Simulation summary

At the r²SCAN+rVV10 level, a (3-2-12)-oriented Zr3Pd4 surface (R-3) shows a surface energy per unit area of 1.91 J/m^2.
According to RPBE, a (101)-oriented L10 NbIr surface has a ΔE_C (RPBE) of 1.71 eV.
According to r²SCAN, harmonic, Mo24Si7P (Im-3) (element: P) has a r2SCAN-calculated lowest optical vibrational frequency at Γ (minus sign for imaginary modes) of 133 cm^-1, a r2SCAN maximum zone-center phonon frequency without the nonanalytic correction of 351 cm^-1, a r2SCAN frequency of the softest cell-doubling mode (imaginary shown as negative) of 84 cm^-1, a phonon ω_min (r2SCAN, negative if imaginary, else 0) of 0 cm^-1, a phonon cutoff frequency from r2SCAN of 355 cm^-1 and a r²SCAN mean phonon frequency of 227 cm^-1.
According to DFT (r2SCAN), Ti4GeN2 (Cmcm) has a shear modulus G of 115 GPa and an elastic modulus (E) of 289 GPa.
According to r²SCAN+rVV10, Au3Pb2 (P-3m1) has a V/N of 23.7 Å3/atom.
According to DFT (r2SCAN), Zr4CuGe (P4/mcc) has a shear modulus G of 29 GPa and an elastic modulus (E) of 80 GPa.
At the r²SCAN+rVV10 level, LiBiBr4 (C2/m) shows a bulk modulus of 16 GPa.
According to DFT (r2SCAN), a (021)-oriented Zr8N5 surface (C2/m) has a work function Φ of 3.34 eV.
According to DFT (r2SCAN), scheelite-type hafnium orthosilicate has a ΔE_f of -3.38 eV atom⁻¹. As measured, HfSiO4 (hafnon (zircon structure), I41/amd) has a formation enthalpy of -2050.6 kJ/mol, or -3.5422 eV/atom (298 K, drop solution calorimetry).
At the the study of adsorption in BEEF-vdW (on RPBE's structures) level, the (111) surface of Co10GaB3 (Fm-3m) shows a BEEF-vdW error estimate for E_ads(O) of 0.22 eV.
According to DFT (r2SCAN), Hf3Pd3Al2 (C2/m) has a density of 10.67 g/cm³, an energy relative to the most stable decomposition products of 106 meV atom⁻¹, a cohesive energy of the solid of 5.50 eV atom⁻¹ and a D(E_F) of 0.59 per eV per atom.
At the DFT (r2SCAN) level, ScPdP (Pnma) shows a V/N of 15.8 Å3/atom.